{"compound": "Ge1 P2 Se3 Y6", "space_group": "P-1", "method": "HSE06", "density of states within about 0.4 eV of the Fermi level [states/eV per atom]": 0.247}
{"compound": "L12 TiIr3", "space_group": "Pm-3m", "method": "optB88-vdW", "density of states within about 0.4 eV of the Fermi level [states/eV per atom]": 0.736}
{"compound": "As1 Mg1 Pd2", "space_group": "Pnma", "method": "HSE06", "density of states within about 0.4 eV of the Fermi level [states/eV per atom]": 0.248}
{"compound": "Ca2PtZn3Ga4", "space_group": "P-4m2", "method": "r2SCAN", "remark": "doubtful", "density of states within about 0.4 eV of the Fermi level [states/eV per atom]": 0.363}
{"compound": "Nb3MoS7Se", "space_group": "R3m", "system": "neutral Se interstitial, 36-atom cell", "method": "HLE17", "density of states within about 0.4 eV of the Fermi level [states/eV per atom]": 0.599}
{"compound": "HfZr3Se6Te2", "space_group": "P3m1", "system": "Bi substituting for Se (site 2 of 6), 1 in 18", "method": "r2SCAN+D3(BJ)", "density of states within about 0.4 eV of the Fermi level [states/eV per atom]": 0.238}
{"compound": "Hf2TiRh2NiAl3", "space_group": "Amm2", "system": "neutral Al-on-Rh antisite, 27-atom cell", "method": "mBEEF", "density of states within about 0.4 eV of the Fermi level [states/eV per atom]": 0.423}
{"compound": "C3 Nb1 Ta1 V1", "space_group": "P3m1", "method": "r2SCAN+rVV10+SOC", "density of states within about 0.4 eV of the Fermi level [states/eV per atom]": 0.404}
{"compound": "Sr2PdCuAs2", "space_group": "P-6m2", "method": "HSE06", "remark": "doubtful", "density of states within about 0.4 eV of the Fermi level [states/eV per atom]": 0.199}
{"compound": "LiBa5Nb4O15", "space_group": "R-3m", "system": "neutral O vacancy (site 1 of 3), 25-atom cell", "method": "PBEsol", "density of states within about 0.4 eV of the Fermi level [states/eV per atom]": 0.293}
{"compound": "Mo1 N6 W5", "space_group": "P3m1", "system": "neutral missing N atom (VN) (site 2 of 6), 48 atoms/cell", "method": "r2SCAN+SOC", "density of states within about 0.4 eV of the Fermi level [states/eV per atom]": 0.637}
{"compound": "Nb2 S5 Se3 W2", "space_group": "Pm", "system": "Sb substituting for Se (SbSe) (site 1 of 3), 1 out of 6", "method": "r2SCAN+D3(BJ)", "density of states within about 0.4 eV of the Fermi level [states/eV per atom]": 0.468}
{"compound": "La6AlBi", "space_group": "P4/mmm", "system": "In substituting for Al, 1 in 4", "method": "optB86b-vdW", "density of states within about 0.4 eV of the Fermi level [states/eV per atom]": 1.268}
{"compound": "Sn5Ge3Te4", "space_group": "Cm", "method": "r2SCAN+rVV10", "density of states within about 0.4 eV of the Fermi level [states/eV per atom]": 0.171, "shear modulus (Hill average) [GPa]": 15.19, "Young's modulus (Hill average) [GPa]": 39.49, "highest zone-centre vibration of the computed cell [cm⁻¹]": 226.8, "energy of mixing from Sn2Te and Ge2Te in the Cmcm structure [meV/atom]": 59.60, "Poisson's ratio (Hill average)": 0.300}
{"compound": "Au1 Pt2 Zn7", "space_group": "P3m1", "system": "Ni substituting for Pt (NiPt) (8-fold site), 1 out of 6", "method": "LDA", "density of states within about 0.4 eV of the Fermi level [states/eV per atom]": 0.310}
{"compound": "Ca1 Ga3 Pt4 Sr2", "space_group": "C222", "system": "Co substituting for Pt (CoPt) (site 3 of 3), 1 out of 12", "method": "PBEsol", "density of states within about 0.4 eV of the Fermi level [states/eV per atom]": 0.494}
{"compound": "Al3 Mo1 Ti4", "space_group": "P4/mmm", "system": "neutral Al-on-Mo antisite defect (AlMo), 32 atoms/cell", "method": "r2SCAN", "density of states within about 0.4 eV of the Fermi level [states/eV per atom]": 0.786}
{"compound": "L12 Fe3Pt", "space_group": "Pm-3m", "system": "Sn substituting for Fe, 1 in 24", "method": "HSE06", "remark": "doubtful: the cells may differ in a second way, such as a distortion that only some of them made, so their differences needn't come from the stated change", "density of states within about 0.4 eV of the Fermi level [states/eV per atom]": 0.372, "spin polarisation near the Fermi level [%]": -42.78, "net spin moment of the cell [μB]": 74.29, "largest spin moment on one atom [μB]": 3.469}
{"compound": "NbW3S6Te2", "space_group": "P3m1", "system": "Cl substituting for S (site 2 of 6), 1 in 18", "method": "r2SCAN+D3(BJ)", "density of states within about 0.4 eV of the Fermi level [states/eV per atom]": 0.226}
{"compound": "L12 AuCu3", "space_group": "Pm-3m", "method": "AM05", "density of states within about 0.4 eV of the Fermi level [states/eV per atom]": 0.293}
{"compound": "Al1 Fe1 Ru2", "space_group": "R-3m", "method": "rev-vdW-DF2", "density of states within about 0.4 eV of the Fermi level [states/eV per atom]": 0.760, "largest spin moment on one atom [μB]": 2.651}
{"compound": "Ca1 P2 Pd4", "space_group": "P42/mnm", "method": "r2SCAN-L", "density of states within about 0.4 eV of the Fermi level [states/eV per atom]": 0.529}
{"compound": "MgLaCoAl2", "space_group": "P4/mmm", "system": "neutral Al-on-La antisite, 30-atom cell", "method": "PBEsol", "density of states within about 0.4 eV of the Fermi level [states/eV per atom]": 0.502}
{"compound": "Mo3 Ta2", "space_group": "P4/mmm", "method": "PBEsol", "density of states within about 0.4 eV of the Fermi level [states/eV per atom]": 0.607}